DFT results

r2SCAN+rVV10 gives Zn/Ti co-substituted wurtzite GaN with cation-site fractions of 8.33% Zn and 8.33% Ti ((0001) layer under equibiaxial strain of -2%, one Ga$_{40}$Zn$_{4}$Ti$_{4}$N$_{48}$ special quasi-random cell, domain-wall-free polarity inversion through the h-BN-like layered structure) a V/N$_{cation}$ at the transition state of 21.89 Å^3, a saddle-point c/a ratio of 1.646 and a calculated band gap E$_{g}$ (at the transition state) of 2.15 eV.
r2SCAN+rVV10 predicts that Zn/Ti co-substituted wurtzite AlN with cation-site fractions of 8.33% Zn and 8.33% Ti ((0001) layer under equibiaxial strain of -2%, one Al$_{40}$Zn$_{4}$Ti$_{4}$N$_{48}$ special quasi-random cell, domain-wall-free polarity inversion through the h-BN-like layered structure) has a V/N$_{cation}$ at the transition state of 18.76 Å^3, a saddle-point c/a ratio of 1.491 and a calculated band gap E$_{g}$ (at the transition state) of 1.51 eV.
r2SCAN+rVV10 gives tetragonal P42/nmc HfO$_{2}$ with Eu substituting 18.8% of the cation sites and charge-compensating vacancies on 4.69% of the O sites (unstressed, disorder represented by a single Hf$_{26}$Eu$_{6}$O$_{61}$ quasirandom cell) (remark: the tetragonal cell is distorted, and is tetragonal only on average; nearer to cubic than to tetragonal) a volume per cation of 34.01 Å^3.
r2SCAN+rVV10 predicts that Hf$_{0.25}$Zr$_{0.75}$O$_{2}$:Y (Pca2₁, 12.5% cation-site substitution, 3.12% of O sites vacant for charge balance) (stress-free boundary conditions, one quasirandom Zr$_{21}$Hf$_{7}$Y$_{4}$O$_{62}$ simulation cell, whole-cell polarization switching that swaps polar and spacer layers) (remark: a more distorted form of the stress-free polar phase is lower) has a V/N$_{cation}$ at the transition state of 34.41 Å^3 and a calculated band gap E$_{g}$ (at the transition state) of 4.14 eV.
r2SCAN+rVV10 predicts that rock salt GaN with Li on 4.17% of the cation sites and P on 4.17% of the cation sites (stress-free, one quasi-random Ga44Li2P2N48 cell) has a volume per cation of 18.68 Å^3.
r2SCAN+rVV10 predicts that wurtzite AlN with In on 16.7% of the cation sites and Gd on 16.7% of the cation sites (stress-free, one quasi-random Al32In8Gd8N48 cell, uniform polarization reversal through the layered hexagonal structure) (remark: 4f levels left out) has a V/N$_{cation}$ at the transition state of 23.83 Å^3, a saddle-point c/a ratio of 1.310 and a calculated band gap E$_{g}$ (at the transition state) of 1.94 eV.
r2SCAN+rVV10 predicts that ZrO$_{2}$ + 3.12 at.% Si + 3.12 at.% Ti (cation basis), orthorhombic Pbca, antipolar (unstressed, disorder represented by a single Zr$_{30}$SiTiO$_{64}$ quasirandom cell) has a volume per cation of 33.26 Å^3.
r2SCAN+rVV10 gives zinc blende GaN with P on 2.08% of the anion sites (stress-free, Ga48PN47 cell) a volume per cation of 22.92 Å^3.
r2SCAN+rVV10 gives wurtzite ZnO doped with 8.33% Ca on the cation sites ((0001) layer under equibiaxial strain of -1%, one Zn$_{44}$Ca$_{4}$O$_{48}$ special quasi-random cell, domain-wall-free polarity inversion through the h-BN-like layered structure) a V/N$_{cation}$ at the transition state of 22.68 Å^3, a saddle-point c/a ratio of 1.542 and a calculated band gap E$_{g}$ (at the transition state) of 1.65 eV.
r2SCAN+rVV10 predicts that rock salt GaN with Be on 25% of the cation sites and Si on 25% of the cation sites (stress-free, one quasi-random Ga24Be12Si12N48 cell) has a volume per cation of 17.39 Å^3.
r2SCAN+rVV10 predicts that HfO$_{2}$:S in the polar Pca21 orthorhombic phase, 6.25% anion-site substitution (shift-across path via Pbcm (O crosses the cation planes), homogeneous reversal, Hf$_{32}$O$_{60}$S$_{4}$ cell, zero stress) has a V/N$_{cation}$ at the transition state of 33.75 Å^3 and a calculated band gap E$_{g}$ (at the transition state) of 3.14 eV.
r2SCAN+rVV10 gives antipolar Hf$_{0.5}$Zr$_{0.5}$O$_{2}$, orthorhombic, SG 61 (Pbca) (Hf$_{16}$Zr$_{16}$O$_{64}$ SQS supercell, one configuration, matched to the polar phase's (011) plane at +1% biaxial strain, own lowest-energy orientation) a volume per cation of 33.73 Å^3 and an average biaxial film stress σ$_{f}$ (compressive negative) of 5.1 GPa.
r2SCAN+rVV10 predicts that planar-constrained hexagonal h-GaN with 4.17% of the cations replaced by Li and 8.33% by Si (unstressed, disorder represented by a single Ga$_{42}$Si$_{4}$Li$_{2}$N$_{48}$ quasirandom cell) has a volume per cation of 21.70 Å^3 and a lattice parameter ratio c/a of 1.412.
r2SCAN+rVV10 predicts that antipolar orthorhombic (Pbca) Hf0.5Zr0.5O2 with Gd on 12.5% of the cation sites and compensating vacancies on 3.12% of the O sites (clamped to the polar phase's (111) plane at -2% biaxial strain, in its own lowest orientation, one quasi-random Hf14Zr14Gd4O62 cell) has a volume per cation of 33.63 Å^3 and an average biaxial film stress σ$_{f}$ (compressive negative) of -6.6 GPa.
r2SCAN+rVV10 gives antipolar orthorhombic (Pbca) Hf0.5Zr0.5O2 with Ba on 3.12% of the cation sites and compensating vacancies on 1.56% of the O sites (clamped to the polar phase's (111) plane at +3% biaxial strain, in its own lowest orientation, one quasi-random Zr16Hf15BaO63 cell) a volume per cation of 35.00 Å^3 and an average biaxial film stress σ$_{f}$ (compressive negative) of 10.0 GPa.
r2SCAN+rVV10 gives zinc blende AlN with Sr on 12.5% of the cation sites and Si on 12.5% of the cation sites (stress-free, one quasi-random Al36Sr6Si6N48 cell) a volume per cation of 22.42 Å^3.
r2SCAN+rVV10 predicts that polar orthorhombic (Pca21) HfO2 with Sc on 6.25% of the cation sites and compensating vacancies on 1.56% of the O sites ((111) film at -2% biaxial strain, one quasi-random Hf30Sc2O63 cell, lowest unconstrained path found for polarization reversal in 32 formula units) has a V/N$_{cation}$ at the transition state of 32.65 Å^3 and a calculated band gap E$_{g}$ (at the transition state) of 3.85 eV.
r2SCAN+rVV10 predicts that Sr,W-codoped polar orthorhombic Hf$_{0.5}$Zr$_{0.5}$O$_{2}$ (Pca2₁) with 3.12% Sr and 3.12% W on the cation sites (stress-free, one Hf$_{15}$Zr$_{15}$SrWO$_{64}$ SQS, homogeneous ferroelectric reversal, oxygen shifting across the cation planes via the Pbcm phase) has a V/N$_{cation}$ at the transition state of 33.00 Å^3 and a calculated band gap E$_{g}$ (at the transition state) of 2.79 eV.
r2SCAN+rVV10 predicts that orthorhombic Pca2_1 ZrO$_{2}$ with La and Sc on 3.12% and 3.12% of the cation sites and compensating V_O on 1.56% of the O sites (fully relaxed, one Zr$_{30}$LaScO$_{63}$ SQS, lowest unconstrained polarization switching pathway found for 32 f.u.) has a V/N$_{cation}$ at the transition state of 34.26 Å^3 and a calculated band gap E$_{g}$ (at the transition state) of 4.09 eV.
r2SCAN+rVV10 predicts that cubic rocksalt (B1) ZnO doped with titanium on 4.17% of the cation sites, charge-balanced by vacancies on 4.17% of the cation sites (unstressed, disorder represented by a single Zn$_{44}$Ti$_{2}$O$_{48}$ quasirandom cell) has a volume per cation of 19.15 Å^3.
r2SCAN+rVV10 predicts that Ge-doped antipolar orthorhombic Pbca Hf$_{0.75}$Zr$_{0.25}$O$_{2}$ with 3.12% of the cation sites occupied by Ge (unstressed, disorder represented by a single Hf$_{23}$Zr$_{8}$GeO$_{64}$ quasirandom cell) has a volume per cation of 32.90 Å^3.
r2SCAN+rVV10 predicts that polar orthorhombic (Pca21) ZrO2 with Ge on 6.25% of the cation sites and Sn on 6.25% of the cation sites (stress-free, one quasi-random Zr28Ge2Sn2O64 cell, lowest unconstrained path found for polarization reversal in 32 formula units) has a V/N$_{cation}$ at the transition state of 34.06 Å^3 and a calculated band gap E$_{g}$ (at the transition state) of 4.41 eV.
r2SCAN+rVV10 gives zb-GaN:Ca,Sn with Ca on 8.33% and Sn on 8.33% of cation sites (unstressed, disorder represented by a single Ga$_{40}$Ca$_{4}$Sn$_{4}$N$_{48}$ quasirandom cell) a volume per cation of 24.10 Å^3.
r2SCAN+rVV10 predicts that HfO$_{2}$:Gd (Pca2₁, 6.25% cation-site substitution, 1.56% of O sites vacant for charge balance) (+1% biaxially strained (001) film, disorder represented by a single Hf$_{30}$Gd$_{2}$O$_{63}$ SQS, concerted polarization flip along the tetragonal pathway) (remark: the tetragonal structure is no minimum here, so the path may pass by others; 4f levels left out) has a V/N$_{cation}$ at the transition state of 34.05 Å^3 and a calculated band gap E$_{g}$ (at the transition state) of 4.13 eV.
r2SCAN+rVV10 gives La,Mo-codoped polar orthorhombic ZrO$_{2}$ (Pca2₁) with 12.5% La and 6.25% Mo on the cation sites (stress-free, one Zr$_{26}$La$_{4}$Mo$_{2}$O$_{64}$ SQS, homogeneous ferroelectric reversal, oxygen shifting across the cation planes via the Pbcm phase) a V/N$_{cation}$ at the transition state of 34.60 Å^3 and a calculated band gap E$_{g}$ (at the transition state) of 1.69 eV.
r2SCAN+rVV10 predicts that ZrO$_{2}$ (Pca2₁) doped with Ti at 12.5% of the cation sublattice ((001) film, biaxial strain ε = -2%, one Zr$_{28}$Ti$_{4}$O$_{64}$ quasirandom cell, lowest-lying unconstrained +P to −P path found, 32 f.u.) has a V/N$_{cation}$ at the transition state of 32.48 Å^3 and a calculated band gap E$_{g}$ (at the transition state) of 3.39 eV.
r2SCAN+rVV10 predicts that rocksalt-structured AlN with 4.17% of its cation sites taken by Li and 4.17% by P (unstressed, disorder represented by a single Al$_{44}$Li$_{2}$P$_{2}$N$_{48}$ quasirandom cell) has a volume per cation of 16.38 Å^3.
r2SCAN+rVV10 predicts that wurtzite Zn0.67Mg0.33O with Se on 4.17% of the anion sites (stress-free, one quasi-random Zn32Mg16O46Se2 cell, lowest unconstrained path found for polarization reversal in 48 formula units) has a V/N$_{cation}$ at the transition state of 24.55 Å^3, a saddle-point c/a ratio of 1.584 and a calculated band gap E$_{g}$ (at the transition state) of 1.89 eV.
r2SCAN+rVV10 gives polar orthorhombic (Pca21) HfO2 with Sr on 3.12% of the cation sites and Nb on 6.25% of the cation sites (stress-free, one quasi-random Hf29Nb2SrO64 cell, uniform polarization reversal through the tetragonal structure) a V/N$_{cation}$ at the transition state of 33.46 Å^3 and a calculated band gap E$_{g}$ (at the transition state) of 3.72 eV.
r2SCAN+rVV10 predicts that Ga/Y co-substituted wurtzite AlN with cation-site fractions of 12.5% Ga and 12.5% Y (fully relaxed, one Al$_{36}$Ga$_{6}$Y$_{6}$N$_{48}$ SQS, lowest unconstrained polarization switching pathway found for 48 f.u.) has a V/N$_{cation}$ at the transition state of 23.07 Å^3, a saddle-point c/a ratio of 1.616 and a calculated band gap E$_{g}$ (at the transition state) of 3.25 eV.
r2SCAN+rVV10 predicts that Al-doped zinc-blende Zn$_{0.67}$Mg$_{0.33}$O (12.5% of cation sites) with 6.25% compensating cation vacancies (unstressed, disorder represented by a single Zn$_{23}$Mg$_{16}$Al$_{6}$O$_{48}$ quasirandom cell) has a volume per cation of 22.95 Å^3.
r2SCAN+rVV10 gives Hf$_{0.5}$Zr$_{0.5}$O$_{2}$:La (Pca2₁, 12.5% cation-site substitution, 3.12% of O sites vacant for charge balance) ((111) film, biaxial strain ε = 0%, one Hf$_{14}$Zr$_{14}$La$_{4}$O$_{62}$ quasirandom cell, lowest-lying unconstrained +P to −P path found, 32 f.u.) (remark: the saddle is unconfirmed) a V/N$_{cation}$ at the transition state of 34.82 Å^3 and a calculated band gap E$_{g}$ (at the transition state) of 4.09 eV.